Compound, System, Theory, Remark, Result
Pca2_1 Hf0.5Zr0.5O2(001) ferroelectric capacitor with Si-terminated WSi2(001) electrodes under short-circuit boundary conditions, "8 cation planes thick, ordered alloy, tetragonal WSi2 strained to fit the film, abrupt single-domain model, polarization counted from cubic fluorite", LDA on r2SCAN+rVV10 geometries, not checked against measurements, normal component of the electric field within the film (negative if directed against the polarisation) 3.1 MV/cm
shorted MIM structure with TiN(001) plates and a (001)-oriented P4mm BaTiO3 insulator, "16 cation planes thick, ending in TiO2 below and BaO above, rock-salt TiN strained to fit the film, abrupt single-domain model, polarized away from the top interface", r2SCAN+rVV10, "not checked against measurements; the electrode is strained by up to 6.1%; carriers spilled into the film in r2SCAN+rVV10, so barriers and fields reflect a pinned band edge, not the interface; rough, as the potential in the film isn't linear", normal component of the electric field within the film (negative if directed against the polarisation) 1.4 MV/cm
"short-circuited Ag/BaTiO3/Ag heterostructure (tetragonal P4mm film, all layers (001)-oriented)", "16 cation planes thick, ending in TiO2 below and BaO above, fcc Ag strained to fit the film, abrupt single-domain model, polarized toward the top interface, reached by spontaneous reversal from the opposite polarity", r2SCAN+rVV10, "not checked against measurements; carriers spilled into the film in r2SCAN+rVV10, so barriers and fields reflect a pinned band edge, not the interface", normal component of the electric field within the film (negative if directed against the polarisation) 0.1 MV/cm
wurtzite-structured Al0.67Sc0.33N(0001) thin film with titanium (0001) top and bottom electrodes shorted together, "8 cation planes thick, ordered alloy with zigzag chains of the rarer cation, hcp Ti strained to fit the film, single domain", LDA on r2SCAN+rVV10 geometries, not checked against measurements; an electrode reconstructed; an interface reacted, normal component of the electric field within the film (negative if directed against the polarisation) 1.1 MV/cm
a shorted capacitor of tetragonal (P4mm) PbTiO3 (001) between Pt(001) electrodes, "17 cation planes thick, ending in PbO, fcc Pt strained to fit the film, abrupt single-domain model, with La in place of all the outermost cations at its top interface, polarized away from the top interface", r2SCAN+rVV10, "not checked against measurements; a band edge is near the Fermi level in r2SCAN+rVV10, so carriers may spill into the film", normal component of the electric field within the film (negative if directed against the polarisation) -2.6 MV/cm
tetragonal P4mm BaTiO3(001) slab between two Ir-terminated IrAl(001) contacts held at the same potential, "16 cation planes thick, ending in TiO2 below and BaO above, CsCl-type IrAl strained to fit the film, abrupt single-domain model, polarized toward the top interface", r2SCAN+rVV10, not checked against measurements; the electrode is strained by up to 6.2%, normal component of the electric field within the film (negative if directed against the polarisation) 1.2 MV/cm
"short-circuited Al/KNbO3/Al heterostructure (tetragonal P4mm film, all layers (001)-oriented)", "17 cation planes thick, ending in KO, fcc Al strained to fit the film, abrupt single-domain model", LDA on r2SCAN+rVV10 geometries, "not checked against measurements; an electrode reconstructed; sensitive to the k-mesh; carriers spilled into the film in r2SCAN+rVV10, so barriers and fields reflect a pinned band edge, not the interface", normal component of the electric field within the film (negative if directed against the polarisation) -0.7 MV/cm
zero-bias MIM junction of FE Hf0.5Zr0.5O2(001) (Pca2_1) with Re(0001) on both sides, "8 cation planes thick, ordered alloy, hcp Re strained to fit the film, abrupt single-domain model, polarization counted from cubic fluorite", RPBE on r2SCAN+rVV10 geometries, not checked against measurements; the electrode is strained by up to 5.5%, normal component of the electric field within the film (negative if directed against the polarisation) 3.2 MV/cm
Cu(111)/w-Al0.75Y0.25N(0001)/Cu(111) capacitor in short circuit, "8 cation planes thick, ordered alloy with zigzag chains of the rarer cation, fcc Cu strained to fit the film, abrupt single-domain model", PBEsol on r2SCAN+rVV10 geometries, not checked against measurements, normal component of the electric field within the film (negative if directed against the polarisation) 0.5 MV/cm
Al(111)/w-Al0.67Sc0.33N(0001)/Al(111) capacitor in short circuit, "10 cation planes thick, ordered alloy with zigzag chains of the rarer cation, fcc Al strained to fit the film, abrupt single-domain model", PBEsol on r2SCAN+rVV10 geometries, not checked against measurements; an electrode reconstructed, normal component of the electric field within the film (negative if directed against the polarisation) 0.6 MV/cm
zero-bias MIM junction of FE Hf0.5Zr0.5O2(001) (Pca2_1) with Pt(110) on both sides, "8 cation planes thick, ordered alloy, fcc Pt strained to fit the film, abrupt single-domain model, polarization counted from cubic fluorite", TASK on r2SCAN+rVV10 geometries, not checked against measurements; the electrode is strained by up to 5.7%; an electrode reconstructed, normal component of the electric field within the film (negative if directed against the polarisation) 3.0 MV/cm
a shorted capacitor of wurtzite Al0.75Sc0.25N (0001) between Zr-ended ZrN(111) electrodes, "8 cation planes thick, ordered alloy with zigzag chains of the rarer cation, rock-salt ZrN strained to fit the film, abrupt single-domain model", PBEsol on r2SCAN+rVV10 geometries, "not checked against measurements; a band edge is near the Fermi level in r2SCAN+rVV10, so carriers may spill into the film", normal component of the electric field within the film (negative if directed against the polarisation) 5.9 MV/cm
Ir(111)/w-Al0.67Sc0.33N(0001)/Ir(111) capacitor in short circuit, "8 cation planes thick, ordered alloy with zigzag chains of the rarer cation, fcc Ir strained to fit the film, abrupt single-domain model", TASK on r2SCAN+rVV10 geometries, not checked against measurements, normal component of the electric field within the film (negative if directed against the polarisation) 2.6 MV/cm
wurtzite GaN(0001) sandwiched between short-circuited N-terminated MoN(0001) electrodes, "8 cation planes thick, NiAs-type MoN strained to fit the film, abrupt single-domain model", LDA on r2SCAN+rVV10 geometries, "not checked against measurements; an electrode reconstructed; carriers spilled into the film in r2SCAN+rVV10, so barriers and fields reflect a pinned band edge, not the interface", normal component of the electric field within the film (negative if directed against the polarisation) 11.9 MV/cm
"shorted parallel-plate capacitor made of (0001)-oriented WZ GaN and (111)-oriented, tantalum-terminated TaN electrodes", "8 cation planes thick, rock-salt TaN strained to fit the film, single domain", PBEsol in Quantum ESPRESSO on r2SCAN+rVV10 geometries, "not checked against measurements; an interface reacted; a band edge is near the Fermi level in r2SCAN+rVV10, so carriers may spill into the film", normal component of the electric field within the film (negative if directed against the polarisation) -2.6 MV/cm
a shorted capacitor of polar (Pca21) ZrO2 (111) between Rh(111) electrodes, "6 cation planes thick, fcc Rh strained to fit the film, abrupt single-domain model, polarization counted from cubic fluorite", LDA on r2SCAN+rVV10 geometries, not checked against measurements, normal component of the electric field within the film (negative if directed against the polarisation) 0.7 MV/cm
"short-circuited Pt/BaTiO3/Pt heterostructure (tetragonal P4mm film, all layers (001)-oriented)", "21 cation planes thick, ending in TiO2, fcc Pt strained to fit the film, abrupt single-domain model", r2SCAN+rVV10, "not checked against measurements; carriers spilled into the film in r2SCAN+rVV10, so barriers and fields reflect a pinned band edge, not the interface", normal component of the electric field within the film (negative if directed against the polarisation) -1.5 MV/cm
HfO2(100) thin-film capacitor (tetragonal P42/nmc polymorph) with Si-terminated CoSi2(001) electrodes at zero bias (short circuit), "8 cation planes thick, clamped to the polar phase's lattice, pseudocubic indices, fourfold axis in the plane along the polar phase's long axis, fluorite-type CoSi2 strained to fit the film, abrupt single-domain model", r2SCAN+rVV10, not checked against measurements; the electrode is strained by up to 5.6%; the film's middle turned polar, magnitude of the out-of-plane electric field in the film 0.0 MV/cm
Pca2_1 Hf0.5Zr0.5O2(001) ferroelectric capacitor with Si-terminated CoSi2(001) electrodes under short-circuit boundary conditions, "8 cation planes thick, ordered alloy, fluorite-type CoSi2 strained to fit the film, abrupt single-domain model, polarization counted from cubic fluorite", PBEsol in Quantum ESPRESSO on r2SCAN+rVV10 geometries, not checked against measurements; the electrode is strained by up to 5.1%, normal component of the electric field within the film (negative if directed against the polarisation) -0.4 MV/cm
"shorted parallel-plate capacitor made of (0001)-oriented WZ Al0.67Sc0.33N and (111)-oriented, nitrogen-terminated ZrN electrodes", "8 cation planes thick, ordered alloy with zigzag chains of the rarer cation, rock-salt ZrN strained to fit the film, abrupt single-domain model", PBEsol on r2SCAN+rVV10 geometries, not checked against measurements; an electrode reconstructed, normal component of the electric field within the film (negative if directed against the polarisation) -4.1 MV/cm
zero-bias MIM junction of FE Hf0.5Zr0.5O2(001) (Pca2_1) with Mo(110) on both sides, "8 cation planes thick, ordered alloy, bcc Mo strained to fit the film, abrupt single-domain model, polarization counted from cubic fluorite, with Ta in place of all the outermost cations and 1/2 O added for each outermost cation at its top interface, polarized toward the top interface", PBEsol on r2SCAN+rVV10 geometries, not checked against measurements, normal component of the electric field within the film (negative if directed against the polarisation) -2.1 MV/cm
ferroelectric Pca2_1 Hf0.5Zr0.5O2(001) film sandwiched between N-terminated WN(0001) electrodes under short-circuit conditions, "8 cation planes thick, ordered alloy, NiAs-type WN strained to fit the film, abrupt single-domain model, polarization counted from cubic fluorite", RPBE on r2SCAN+rVV10 geometries, not checked against measurements; the electrode is strained by up to 7.2%; the relaxation didn't fully converge; an electrode reconstructed, normal component of the electric field within the film (negative if directed against the polarisation) 8.0 MV/cm
Pca2_1 HfO2(001) ferroelectric capacitor with CoAl(110) top and bottom electrodes in short circuit, "8 cation planes thick, CsCl-type CoAl strained to fit the film, abrupt single-domain model, polarization counted from cubic fluorite", RPBE on r2SCAN+rVV10 geometries, not checked against measurements; the electrode is strained by up to 7.3%, normal component of the electric field within the film (negative if directed against the polarisation) 5.0 MV/cm
a shorted capacitor of polar (Pca21) HfO2 (001) between Nb-ended NbN(111) electrodes, "8 cation planes thick, rock-salt NbN strained to fit the film, abrupt single-domain model, polarization counted from cubic fluorite", LDA on r2SCAN+rVV10 geometries, not checked against measurements, normal component of the electric field within the film (negative if directed against the polarisation) 3.5 MV/cm